Computed values

formula	space group	system	method	remark	result
4H-SiC	P6<sub>3</sub>mc	defect pair of a scandium-for-silicon substitution and a scandium-for-silicon substitution (ScSi–ScSi), 4H polytype, charge -1, spin 1/2, on the quasi-cubic site of Si and the quasi-cubic site of Si, about C1 symmetry, nucleus: C with 4 Si at 1.87 to 1.90 Å, 2.92 Å from the atom with the most spin	HSE06 hybrid DFT	-	¹³C Fermi contact term a 11.2 MHz; b(¹³C) (where A∥ = a + 2b) 3.10 MHz; net unpaired spin inside the atomic Voronoi polyhedron 0.026 electrons; l = 0 projected spin population in the atom's PAW sphere 0.002 electrons; spin-up minus spin-down p occupation in the atom's PAW sphere 0.015 electrons
C	Fd-3m	defect pair of substitutional sulfur and substitutional nitrogen (SC–NC), charge 0, spin 1/2, about Cs symmetry, nucleus: C with 3 C at 1.49 to 1.53 Å and 1 S at 1.77 Å, 1.77 Å from the atom with the most spin	PBEsol on HSE06 geometries	this charge is never the stable one	¹³C Fermi contact term a 143 MHz; b(¹³C) (where A∥ = a + 2b) 8.97 MHz; net unpaired spin inside the atomic Voronoi polyhedron 0.088 electrons